Calculated properties

crystal; space group; case; theory; remark; result; lab value
GeSiCSn; Pmm2; at 4 GPa; r2SCAN; -; "density of states within about 0.2 eV of the Fermi level 0.234 states/eV per atom; mean Fermi velocity 9.090 10⁵ m/s"; -
PbCdSe2; P-6m2; -; LDA; doubtful; density of states within about 0.2 eV of the Fermi level 0.047 states/eV per atom; -
Zr3Ag3Hg2; Pmm2; at 8 GPa; PBE; -; density of states within about 0.2 eV of the Fermi level 0.602 states/eV per atom; -
Cd₃SiS; P3m1; on the lattice of Ca3SiS; PBEsol; -; density of states within about 0.2 eV of the Fermi level 0.227 states/eV per atom; -
fcc Ni; -; -; AM05; -; "density of states within about 0.2 eV of the Fermi level 1.631 states/eV per atom; mean Fermi velocity 2.936 10⁵ m/s; spin polarisation near the Fermi level -79.26 %; largest spin moment on one atom 0.660 μB"; ordered moment = 0.6 μB (fcc, for Ni, 0 K, neutron diffraction)
Mn₂STe; R3̄m; -; PBEsol; doubtful; density of states within about 0.2 eV of the Fermi level 0.254 states/eV per atom; -
Nb₂RuAg; P4/mmm; on the lattice of Nb2RuCu; PBEsol; -; "density of states within about 0.2 eV of the Fermi level 0.831 states/eV per atom; mean Fermi velocity 3.199 10⁵ m/s"; -
HfTaC2; P-4m2; -2% biaxial strain in the (100) plane; PBE; -; "density of states within about 0.2 eV of the Fermi level 0.327 states/eV per atom; mean Fermi velocity 6.024 10⁵ m/s"; -
NbMo₂; P3̄m1; -; r2SCAN; -; density of states within about 0.2 eV of the Fermi level 0.517 states/eV per atom; -
Au2InSnSb2; R3m; +1.5% uniaxial strain along [0001], other dimensions held; PBE+D3(BJ); -; density of states within about 0.2 eV of the Fermi level 0.453 states/eV per atom; -
rock-salt LaTe; Fm-3m; +1.5% biaxial strain in the (110) plane, other dimensions held; PBEsol; -; "density of states within about 0.2 eV of the Fermi level 0.706 states/eV per atom; mean Fermi velocity 6.313 10⁵ m/s; energy relative to the unstrained cell 6.026 meV/atom; mean in-plane stress, positive in tension 1.934 GPa"; -
GaCI; P3̄m1; -; LDA; -; density of states within about 0.2 eV of the Fermi level 0.311 states/eV per atom; -